According to HSE06 ΔSCF on r2SCAN geometries, a zinc–vacancy defect pair (Zn_Ga–V_O) in monoclinic Ga2O3 (charge -1, on the O site with 3 Ga at 1.84 to 1.94 Å and the Ga site with 6 O at 1.94 to 2.07 Å, atom: O with 3 Ga at 1.85 to 2.03 Å and 1 Zn at 2.06 Å, 2.1 Å from the defect) (remark: such values missed their lab check) has an O 1s core-level shift relative to the same site in the perfect crystal of -0.58 eV and an O 1s core-level binding energy shift relative to the average over O sites in the perfect crystal of -0.48 eV. According to G0W0@ωB97X-D3(BJ)//ωB97X-D3(BJ), gaseous TiCl2(NMe2) (name: dichloro(dimethylamido)titanium) (remark: not checked against measurements) has a BE of occupied level 13 (levels counted from the highest, degeneracies grouped) of 16.2 eV, a BE of occupied level 14 (levels counted from the highest, degeneracies grouped) of 16.5 eV, a BE of occupied level 15 (levels counted from the highest, degeneracies grouped) of 20.6 eV, a BE of occupied level 16 (levels counted from the highest, degeneracies grouped) of 23.6 eV, a BE of occupied level 17 (levels counted from the highest, degeneracies grouped) of 24.0 eV and a BE of occupied level 18 (levels counted from the highest, degeneracies grouped) of 28.0 eV. According to TASK on r2SCAN geometries, the F-43m GaP host with silicon incorporated at 1.56% of the gallium lattice positions (3.9×10²⁰ cm⁻³) (regularly spaced neutral dopants, constrained to the pristine r2SCAN cell, no SO coupling) (remark: the same calculation in HSE06 missed its lab check) has a computed doped-minus-undoped band gap difference using the host-like band edges of -0.063 eV. At the r2SCAN molecular dynamics level, the recoil ejection of F from the surface of Si0.5Ge0.5(100)-(2×1):H, one H per dimer atom, with an F areal density of 6.5 nm⁻² replacing H (outermost F atom with 1 F-Si bond to the surface, recoil along the outward surface normal, 1.22 nm² cell, 0 K) (remark: not checked against measurements; it's so stretched that it may come apart) shows an estimated kinetic energy of outward center-of-mass motion of escaped F3Si for a recoil of 9.143 eV of 0.83 eV. At the rev-vdW-DF2 on r2SCAN+rVV10 geometries level, one B atom on a free-standing hexagonal BN monolayer with one N atom and its three nearest neighbours removed and the 6 atoms at the pore edge replaced by O (remark: barely checked against measurements) shows an atomic binding energy at the strongest binding site (free-atom reference, exothermic positive) of 2.47 eV and a ΔE vs a pristine-sheet adatom (deepest site) of -1.81 eV. According to harmonic transition-state theory on rev-vdW-DF2, the cleavage of one I atom from adsorbed SiHI2 to form SiHI* and I* on the Sc/Si termination of ScSi(010) (axes chosen so that c < a < b) (remark: this method missed its lab check on barriers; the saddle has no imaginary mode on a rigid slab; a reactant or product has no intact minimum; further bonds break past the saddle) has a log10 k_f(200 °C) in s⁻¹ of 12.2, a log10 k_f(300 °C) in s⁻¹ of 12.2 and a log10 k_f(400 °C) in s⁻¹ of 12.3. At the ωB97X-D3(BJ) level, the transition state of the gas-phase protolysis MoO2F2 + (CH3)2NNH2 → MoO2(CH3N(CH3)NH)F + HF (on the S = 0 spin surface) shows an unsigned imaginary frequency ν_i of 620 cm^-1 and a Hirshfeld fragment charge (first reactant) of -0.26 e. According to a mean-field microkinetic model on rev-vdW-DF2 (worse than guessing on published processes), thermal atomic layer deposition of W on W(110) using W(C6H6)2, O3 and H2, pulsed in that order (doses: 10 Pa for 2 s then 100 Pa for 10 s then 100 Pa for 10 s, with 5 s purges) (remark: this model missed its lab check; the model has no sink for the precursor's carbon, so any that stays limits growth; no sign that the precursor is stable; saturation is unsure, as dense layers rebuild the surface; rests on which adsorbates are assumed to crowd each other; the precursor may go on decomposing, so the real window may end far lower; the film may be impure) has an ALD window upper limit (scan range 50–400 °C) of 400 °C. At the r2SCAN+rVV10 level, a bilayer of GaSe-type GaInSe2 (Se-Ga-In-Se from the bottom) in AbbA BaaB stacking (stacking order: bottom → top, anions: uppercase) (remark: not checked against measurements) shows an electrostatic potential jump from the vacuum below to the vacuum above of -492.1 mV and an electron transfer from the bottom layer to the top layer of -0.51 ×10¹² cm⁻². According to r²SCAN, Cr at the Σ7 (321)[-111] symmetric tilt grain boundary in bcc Mo (one solute atom per 0.93 nm²) (remark: this method missed its lab check) has a segregation energy at the most stable site, relative to a substitutional site in bulk Mo (negative = favorable segregation) of -0.54 eV. According to r2SCAN-D4//ωB97X-D3(BJ), the gas-phase protolysis B(CH3)3 + N2H4 → B(CH3)2(NHNH2) + CH4 has a heat of reaction ΔH at 298 K of -139.5 kJ mol⁻¹. According to PBEsol, randomly placed Ga atoms on Al sites in CuAl2 [I4/mcm] (24.8 per 100 lattice sites, or 37% of the Al sites) has a shortest Ga–Ga distance of 2.61 Å, a minimum interatomic distance r_min for Ga-Cu pairs of 2.53 Å, a minimum interatomic distance r_min for Ga-Al pairs of 2.63 Å, a shortest Cu–Cu distance of 2.40 Å, a minimum interatomic distance r_min for Cu-Al pairs of 2.52 Å and a shortest Al–Al distance of 2.69 Å. According to r2SCAN+rVV10, the removal of one surface atom as Ag(g) on initially bare Ag(111), after adsorbing 6.9 Br per nm² (0.86 nm² cell) (remark: not checked against measurements; a rebuilt layer, which a real surface needn't reach; an upper bound) has an energy of removal at the most favourable site found, using surface ligands where any are needed of 3.16 eV. According to PBEsol on r2SCAN+rVV10 geometries, (Zr, Li)-codoped rock-salt MgO (1 Zr and 2 Li replacing Mg, 16 formula units) (minimum-energy configuration among those sampled, fully optimized, Cm symmetry, a ≤ b ≤ c in pseudocubic notation) (remark: not checked against measurements) has a site-averaged aa component of the Mg Born effective charge tensor of 1.99 e, an average Born effective charge of Mg along the b axis of 1.99 e, an avg. Mg Born effective charge (BEC, cc component) of 1.97 e, a site-averaged aa component of the Li Born effective charge tensor of 1.07 e, an average Born effective charge of Li along the b axis of 1.08 e and an avg. Li Born effective charge (BEC, cc component) of 1.17 e. According to rev-vdW-DF2, NH3 adsorbed on Ru(0001) precovered with 9.8 CO per nm² (1.02 nm² cell) has a net adsorbate charge (Bader partitioning of the electron density) of 0.23 e, a ΔΦ_ads of -0.28 eV and a highest harmonic vibrational frequency of the adsorbate of 3367 cm^-1. At the PBEsol level, the band of the antisymmetric C-H stretch of CH3 bonded to Si (6 modes per cell) at the reacting site after the step N-H* + SiMe3(NMe2) → N-SiMe3* + HNMe2 on amorphous Si3N4 at surface coverages of 4.3 nm⁻² for NH2 and 4.3 nm⁻² for NH (1.2 nm² supercell) (remark: not checked against measurements; one small patch, and a learned potential made the glass; the product may have lower forms; rough, from few k-points) shows a total in-plane IR intensity per cell (both components added) of 44 km/mol. At the optB86b-vdW on r2SCAN geometries level, Ti migration by the vacancy mechanism in TaN [P-62m] (on Ta's site, paired with a vacancy of Ta) (remark: the same calculation in r2SCAN missed its lab check; may not be converged with the cell's size) shows an E_a for diffusion at constant c_v of 3.99 eV. According to PW6B95-D3(BJ)//ωB97X-D3(BJ), the protolytic elimination of HCl from SiHCl3 + PH3 to form PH2SiHCl2 in the gas phase has a heat of reaction ΔH at 298 K of 70.5 kJ mol⁻¹. According to RPBE//rev-vdW-DF2, Al(CH3)2Cl2* + Cu* ⟶ Al(CH3)Cl2* + Cu(CH3)* on the mixed Al-Cu termination of the η2 phase of CuAl, (001) with axes b < c < a (remark: the saddle is only one stage's, and another may be higher; DFT didn't follow the whole path) has a transition-state energy relative to the separately adsorbed reactants of 0.73 eV. According to ωB97X-D3(BJ), gaseous Mo(vtms)(CO)4⁻ (doublet, anion of: tetracarbonyl(vinyltrimethylsilane)molybdenum) has a net Hirshfeld charge on the Mo atom of 0.23 e, a Hirshfeld charge on the vinyltrimethylsilane ligand of -0.38 e, a Hirshfeld q_min(CO ligand) of -0.25 e, a max. signed Hirshfeld charge on one CO ligand of -0.18 e, a net Hirshfeld spin population at the Mo site of 0.28 and a Hirshfeld spin population on the vinyltrimethylsilane ligand of 0.30. At the r²SCAN level, an O atom (bonded to 2 In and 2 Zn; 3.49 Å from the defect) at an O vacancy (charge +2; the missing O was bonded to 3 In; nearest metals In at 2.5 Å, In at 2.6 Å, In at 3.0 Å, Zn at 3.2 Å and Zn at 3.4 Å) in amorphous phase of In-Ga-Zn-O with 3:1:2 cation stoichiometry (remark: not checked against measurements; a learned potential made the glass; without the cell's charged background, about 0.2 eV higher per unit of positive charge; with the core hole its sign may differ) shows an O 1s XPS binding energy shift (initial-state approximation) referenced to the mean of all O sites in the defect-free film of 0.48 eV and a defect-induced initial-state shift in the O 1s binding energy of the same atom of 0.13 eV. According to rev-vdW-DF2//r2SCAN+rVV10, the reaction SiH3* + H* → SiH2* + H2(g) (elimination from an adsorbed fragment; the group's H leaves with the other site's H) at two bonded surface atoms (In-H and N-SiH3) on otherwise bare InN(10-10) (surface cell area 1.61 nm²) (remark: not checked against measurements) has a ΔE to the non-interacting products (reaction energy) of 1.87 eV, a reaction energy, final state = products on the surface before desorption of 1.74 eV and a desorption energy of the gaseous product of 0.13 eV. According to HISS, a fluorine–tin defect pair (F_O–Sn_Si) in quartz (SiO2) [P3221] (total magnetic moment 1 μB for q = 0 and 0 μB for q = -1, metastable configuration at q = -1) (remark: it has rearranged away from the named sites; such values missed their lab check) has a vertical emission energy for radiative capture of an electron by the defect in charge state 0 of 2.16 eV, a vertical photoionization energy for electron emission from charge state -1 of 4.99 eV, a vertical photoluminescence energy for hole capture at charge -1 of 3.99 eV and a vertical photoionization energy for hole emission from charge state 0 of 6.82 eV. At the r2SCAN molecular dynamics level, the recoil ejection of HfF5 from the surface of rearranged form of amorphous HfO2 with F, then modified (O replaced by 2 F: 3.3 per nm²) (kick along the outward normal to the group HfF5 as a whole with ligands that it shared with its neighbours, which has 1 Hf-O, 1 Hf-F and 4 F-Hf bonds to the surface and whose Hf lies 2.21 Å below the highest atom, 1.19 nm² cell at 0 K, one trajectory after a recoil of 15.99 eV) (remark: may be off, as the trajectory didn't conserve energy well; a learned potential made the glass) shows a F_restoring on HfF5 at t = 141.78 fs of 0.97 eV/Å, a F_restoring on HfF5 at t = 167.52 fs of 0.50 eV/Å, a F_restoring on HfF5 at t = 194.36 fs of 0.34 eV/Å, a F_restoring on HfF5 at t = 221.36 fs of 0.42 eV/Å, a F_restoring on HfF5 at t = 248.36 fs of 0.39 eV/Å and a F_restoring on HfF5 at t = 274.94 fs of 0.30 eV/Å.